1. InGaN2 (P-4m2): PBE+D3 energy of mixing from InN and GaN in the F-43m structure 51.10 meV/atom